## monoclinic W2O2Se5 (space group C2/c)
r2SCAN+rVV10 results
formation energy: -0.70 eV per atom